Simulation summary

Q: What does DD-r2SCAN give for a native Si interstitial ($\mathrm{Si_{i}}$) in 4H-silicon carbide (most stable geometry for each charge state) (remark: not checked against measurements)?
A: The lowest principal value of the elastic dipole (positive if it expands the crystal) (charge 0) is 8.8 eV, the middle principal value of the elastic dipole (positive if it expands the crystal) (charge 0) is 17.9 eV and the highest principal value of the elastic dipole (positive if it expands the crystal) (charge 0) is 39.6 eV.

Task: estimate the r²SCAN result for interstitial N in diamond cubic Si (space group Fd-3m) (in the lowest form on its migration path) (remark: this method missed its lab check).
Answer: lowest principal value of the elastic dipole (positive if it expands the crystal) (charge -1, Fermi level at the valence band top) 0.3 eV, middle principal value of the elastic dipole (positive if it expands the crystal) (charge -1, Fermi level at the valence band top) 0.4 eV and highest principal value of the elastic dipole (positive if it expands the crystal) (charge -1, Fermi level at the valence band top) 17.9 eV

Q: What does DD-r2SCAN give for an Al–vacancy defect pair (AlHf–VO) in monoclinic hafnia (space group P2$_{1}$/c, monoclinic) (most stable geometry for each charge state) (remark: the supercell may bias an open shell's anisotropy; not checked against measurements)?
A: The lowest principal value of the elastic dipole (positive if it expands the crystal) (charge 0) is -11.6 eV, the middle principal value of the elastic dipole (positive if it expands the crystal) (charge 0) is -5.7 eV and the highest principal value of the elastic dipole (positive if it expands the crystal) (charge 0) is 0.3 eV.

Task: estimate the DD-r2SCAN result for interstitial O ($\mathrm{O_{i}}$) in AlN (aluminum nitride) (most stable geometry for each charge state) (remark: the same atoms are lower as another defect; not checked against measurements).
Answer: lowest principal value of the elastic dipole (positive if it expands the crystal) (charge +1, Fermi level at the valence band top) 8.2 eV, middle principal value of the elastic dipole (positive if it expands the crystal) (charge +1, Fermi level at the valence band top) 12.2 eV and highest principal value of the elastic dipole (positive if it expands the crystal) (charge +1, Fermi level at the valence band top) 22.0 eV